DFT results

According to DD-RSH-CAM, interstitial As in C [Fd-3m] (remark: this charge state isn't settled) has a nearest-neighbour distance d_NN of As (neighbour: C), charge +2 of 1.74 Å and a nearest-neighbour distance d_NN of As (neighbour: C), charge +1 of 1.70 Å.
According to HSE06, an As_{Si} center in 4H-SiC [P63mc] (on the 2a site with 4 C neighbours at a mean 1.88 Å) has a nearest-neighbour distance d_NN of As (neighbour: C), charge +1 of 1.91 Å and an As displacement from the ideal lattice site, charge state +1 of 0.01 Å.